With HSE06, we obtain for CoIn2O8Rh (space group P-1) a formation energy of -0.84 eV per atom. With vdW-DF2, we obtain for LaNbS4 (space group P2/c) (remark: doubtful: it includes the strain energy of another functional's geometry) a formation energy of -1.64 eV per atom.